## ordered Si0.5Ge0.5 in Cm, no. 8, under +3% shear between [010] and [001]
PET-MAD-S 1.6 (machine-learned potential) results
total energy per atom referenced to zero strain: 2.691 meV atom⁻¹
shear component of the stress tensor: 1.317 GPa